Calculated properties

## nickel scandium gallium oxide NiScGaO4 (Imma, no. 74)
r2SCAN+U results
energy offset ΔE to the next same-spin valence band: 0.29 eV

## nickel gallium selenide NiGa2Se4 (P-3m1, no. 164)
r2SCAN+rVV10 results
energy offset ΔE to the next same-spin valence band: 0.00 eV

## francium barium americium oxide Fr2BaAm2O7 (I4/mmm, no. 139)
r2SCAN results
energy offset ΔE to the next same-spin valence band: 0.00 eV

## Ba5Ru2O9Br2 (P63/mmc)
r2SCAN results
energy offset ΔE to the next same-spin valence band: 0.00 eV

## francium manganese hydride Fr2MnH5 (I4mm, no. 107)
r2SCAN results
energy offset ΔE to the next same-spin valence band: 1.21 eV

## barium iron selenide BaFe2Se4 (I4/m, no. 87)
r2SCAN results
energy offset ΔE to the next same-spin valence band: 0.23 eV

## sodium magnesium manganese oxide Na2MgMnO4 (P2/m, no. 10)
r2SCAN+U results
energy offset ΔE to the next same-spin valence band: 0.16 eV

## yttrium actinium iron oxide YAcFe2O6 (Cm, no. 8)
r2SCAN+U results
energy offset ΔE to the next same-spin valence band: 0.20 eV

## scheelite-type RbRuO4
r2SCAN results
energy offset ΔE to the next same-spin valence band: 2.36 eV

## Ba2CoO4 (P21/c)
r2SCAN+U results
energy offset ΔE to the next same-spin valence band: 0.00 eV

## Cs2KNpCl6 (R-3m)
r2SCAN+rVV10 results
energy offset ΔE to the next same-spin valence band: 0.13 eV

## V4O5F7 (P2_1, no. 4)
r2SCAN+U results
energy offset ΔE to the next same-spin valence band: 0.00 eV

## K3ReCl7 (Cm)
r2SCAN+rVV10 results
energy offset ΔE to the next same-spin valence band: 0.04 eV

## sodium uranium neptunium nitride Na2UNpN4 (P2/m, no. 10)
r2SCAN results
energy offset ΔE to the next same-spin valence band: 0.49 eV

## gadolinium copper indium oxide GdCu2InO4 (P-3m1, no. 164)
r2SCAN results
energy offset ΔE to the next same-spin valence band: 0.00 eV

## TlNiGaO4 (Imma)
r2SCAN+U results
energy offset ΔE to the next same-spin valence band: 0.00 eV